DFT results

According to MS2, rock-salt HgTe (remark: doubtful: it includes the strain energy of another functional's geometry) has an energy relative to the P3221 structure of 44.98 meV/atom.